## (110) MgZrNi2 surface [Fm-3m], slab thickness = 8.7 Å
BEEF-vdW results
vacuum work function: 4.03 eV

## MnCoGe [P63/mmc], (10-10) surface, 13.9 Å film
HISS results
remark: doubtful
vacuum work function: 4.80 eV

## (001) NbRh surface [Pmma], slab thickness = 9.6 Å
DFT (PBEsol) results
vacuum work function: 4.46 eV

## FeRhAl2 [P4/mmm], (110) surface, 4.1 Å film
DFT (PBEsol) results
vacuum work function: 4.60 eV